RPBE-D3//r²SCAN+rVV10 predicts that CO2 on the fluorinated (001) surface of monoclinic HfO2 carrying 7.6 bridging F atoms per nm² (coverage 0.95 per nm², intact) (remark: not checked against measurements; one of several forms of this termination; the surface is metastable, as it has a lower form) has an adsorbate binding energy E_b (more negative = stronger binding) of -0.30 eV.

rev-vdW-DF2 gives CH3C(CH2)CH3* on Ru(10-15) (remark: this method missed its lab check) an adsorption energy ΔE_ads (exothermic negative) of -1.80 eV and a formation energy ΔE_f with respect to gaseous CH4 and H2 of 1.50 eV.

RPA@PBEsol//r²SCAN+rVV10 predicts that acetylacetone (enol) adsorbed on bare β-Si3N4(0001) (coverage 0.67 per nm², intact) (remark: not checked against measurements; the surface is metastable, as it has a lower form; at best metastable, as a reacted form is lower in r2SCAN+rVV10) has an adsorbate binding energy E_b (more negative = stronger binding) of -3.72 eV.

ωB97M-V//r²SCAN+rVV10 predicts that trisilylamine adsorbed on bare anatase TiO2(101) (coverage 0.86 per nm², intact) (remark: not checked against measurements; at best metastable, as a reacted form is lower in r2SCAN+rVV10) has an adsorbate binding energy E_b (more negative = stronger binding) of -0.98 eV.

ωB97M-V//r²SCAN+rVV10 predicts that WF6 adsorption on hydroxylated hexagonal La2O3(0001), OH coverage 10.0 nm⁻² (coverage 0.83 per nm², intact) (remark: not checked against measurements; partly dissociated, with a bond stretched by over 18%; one of several forms of this termination; the surface is metastable, as it has a lower form; a bond of the surface opens) has an adsorbate binding energy E_b (more negative = stronger binding) of -3.73 eV.

HSE06-D3//r²SCAN+rVV10 gives Zr(NEtMe)4 adsorbed on bare α-Al2O3(0001) (coverage 0.73 per nm², intact) (remark: not checked against measurements) an adsorbate binding energy E_b (more negative = stronger binding) of -6.66 eV.

CCSD(T)-corrected RPA+rSE//r²SCAN+rVV10 predicts that SiMe3Cl adsorbed on amorphous SiO2 with 4.1 OH per nm² (coverage 0.69 per nm², intact) (remark: not checked against measurements; one small patch, and a learned potential made the glass; the surface is metastable, as it has a lower form) has an adsorbate binding energy E_b (more negative = stronger binding) of -0.74 eV.

r²SCAN+rVV10//rev-vdW-DF2 gives NH3 adsorbed on Mo(110) precovered with 5.3 Cl per nm² (1.12 nm² cell) (remark: the same calculation in rev-vdW-DF2 missed its lab check on clean surfaces) an adsorption energy ΔE_ads (exothermic negative) of -1.04 eV and a weakening of adsorption relative to the clean surface (positive if weaker) of 0.17 eV.

RPBE-D3//r²SCAN+rVV10 predicts that C2H6 adsorbed on Si(111), with one H on each top Si atom (coverage 0.87 per nm², intact) (remark: not checked against measurements) has an adsorbate binding energy E_b (more negative = stronger binding) of -0.17 eV.

RPBE//rev-vdW-DF2 predicts that SiCl4/C49-TiSi2(021) (Si-terminated, a < c < b) (remark: the same calculation in rev-vdW-DF2 missed its lab check) has an adsorption energy ΔE_ads (exothermic negative) of 0.19 eV and an E_f [HCl(g)/SiH4(g)/H2(g) reference] of -2.56 eV.

rev-vdW-DF2//r²SCAN+rVV10 gives O3 adsorbed on the clean m-ZrO2(-111) surface (coverage 0.75 per nm², intact) an adsorbate binding energy E_b (more negative = stronger binding) of -0.87 eV.

HSE06-D3//r²SCAN+rVV10 gives acetic acid adsorbed on hydroxylated bixbyite In2O3(111), with 3.4 bridging OH per nm² (coverage 0.56 per nm², intact) (remark: not checked against measurements; at best metastable, as a reacted form is lower in r2SCAN+rVV10) an adsorbate binding energy E_b (more negative = stronger binding) of -1.07 eV.